DFT results

We ran r²SCAN+rVV10 on a neutral yttrium vacancy in half-Heusler yttrium platinum bismuthide (supercell size: 24 atoms, reference: pure elements) (remark: doubtful) and found that its formation energy E_f is 4.64 eV.
When Li4H8O4I2BrCl (Pm) is calculated with DFT-PBEsol, the effective mass of electrons is 0.36 mₑ.
We ran r²SCAN+rVV10 on a neutral Mg-on-Cu antisite in MgCuAl2 (Cmcm) (32-atom cell) and found that its DOS within ~0.4 eV of E_F is 0.246 states/eV per atom.
When BiSbO₄ (bismuth antimonate) (Cmmm) is calculated with MACE-MPA-0+D3(BJ) (machine-learned potential), the E_f is -1.54 eV/atom.